According to DFT-HSE06, a C vacancy near the interface of SiO2 on the (1-100) face of 4H-SiC (on the 4H-SiC side, 5.6 Å from interface 2, site with 4 Si nearest neighbors) (remark: one site in one model; this method missed its lab check) has an E_vert(+2 → +1) − EV in 4H-SiC of 1.97 eV, an E(q = +1, geometry of q = +2) − E(q = +1, relaxed geometry) of 0.42 eV, an E_vert(+1 → +2) − EV in 4H-SiC of 0.95 eV, an E(q = +2, geometry of q = +1) − E(q = +2, relaxed geometry) of 0.59 eV and a mass-weighted displacement ΔQ between charge states +2 and +1 of 1.9 amu^½ Å.